First-principles data

Q: What does harmonic transition-state theory on rev-vdW-DF2 give for the reaction Ru(CH2CHCHCH2)(PhEt)* → Ru(CH2CHCHCH2)* + PhEt* on Ru(0001) precovered with 5.0 O per nm² (1.59 nm² cell, PhEt: ethylbenzene) (remark: this method missed its lab check on clean surfaces' barriers; may be too fast, as any rise to the separated fragments isn't counted)?
A: The log10 of the reactive sticking probability at 300 °C, assuming no blocking by the layer is 0.0.

Task: estimate the harmonic transition-state theory on rev-vdW-DF2 result for the reaction (CH3)2NNH2* → N(CH3)2* + NH2* on Rh(111) precovered with 2.5 Me-amd per nm² (1.57 nm² cell, Me-amd: N,N'-dimethylacetamidinate) (remark: this method missed its lab check on clean surfaces' barriers; any barrier to entering the layer is left out; may be too fast, as any rise to the separated fragments isn't counted).
Answer: log10 of the reactive sticking probability at 300 °C, assuming no blocking by the layer -0.1

Task: estimate the harmonic transition-state theory on RPBE//rev-vdW-DF2 result for the step HCOOH* → CHOH* + O* on hfac-precovered Ir(211) (1.6 hfac/nm²) (1.82 nm² cell, hfac: hexafluoroacetylacetonate) (remark: any barrier to entering the layer is left out).
Answer: log10 of the reactive sticking probability at 300 °C, assuming no blocking by the layer -8.0

Task: estimate the harmonic transition-state theory on RPBE//rev-vdW-DF2 result for the bond-breaking step CH3OH* → CH3O* + H* on chlorine-precovered molybdenum (110), 5.3 Cl nm⁻² (1.12 nm² of surface per periodic cell) (remark: the layer rearranges into a higher form than its reference, and a lower one may exist; any barrier to entering the layer is left out).
Answer: log10 of the reactive sticking probability at 300 °C, assuming no blocking by the layer -9.1